{"formula": "hafnon (hafnium orthosilicate)", "xc": "DFT (PBEsol)", "lattice parameter a [Å]": 6.600, "c-axis lattice parameter [Å]": 5.981, "ρ [g/cm3]": 6.897, "⟨dNN⟩ [Å]": 1.719, "closest atom–atom distance [Å]": 1.640, "experiment": "a = 6.581 Å (zircon type (hafnon), synthetic), density = 6.97 g/cm³ (hafnon, calculated from X-ray cell, synthetic)"}
{"formula": "CuInSSe", "sg": "P3m1, trigonal", "xc": "DFT (PBEsol)", "lattice parameter a [Å]": 3.994, "c-axis lattice parameter [Å]": 6.545, "ρ [g/cm3]": 5.315, "⟨dNN⟩ [Å]": 2.380, "closest atom–atom distance [Å]": 2.304}
{"formula": "VPBr", "sg": "P63mc, hexagonal", "xc": "PBE+D3(BJ)", "lattice parameter a [Å]": 3.275, "c-axis lattice parameter [Å]": 11.72, "ρ [g/cm3]": 4.935, "⟨dNN⟩ [Å]": 2.418, "average layer spacing d_avg [Å]": 5.863}
{"formula": "GaAl2P3", "sg": "P3m1, trigonal", "case": "Si substitutional on Ga, 1 of 4 replaced", "xc": "DFT (PBEsol)", "lattice parameter a [Å]": 3.861, "c-axis lattice parameter [Å]": 9.355, "average distance from the dopant site to its 4 nearest neighbors [Å]": 2.289, "relative change in volume per atom [%]": -1.063}